Calculated properties

Compound & Symmetry & Case & Functional & Maximum first-shell P–neighbour separation r$_{max}$ [Å] & Strain averaged over the two transverse directions [%] \\
\hline
Al3 Ga2 In1 P6 & Cm & +1.6% [001] uniaxial strain & PBEsol & 2.534 & -0.522 \\